Calculations on the ZrSe₂ monolayer supported on a polar α-In₂Se₃-like In₂S₃ monolayer (1×1 overlayer on a 1×1 polar layer strained to match it, going from the state polarized away from ZrSe₂ to the state polarized toward it) with r2SCAN+rVV10 (remark: not checked against measurements) yield a variation of the out-of-plane electrostatic potential step Δφ (upper vacuum minus lower vacuum) of 3.261 V.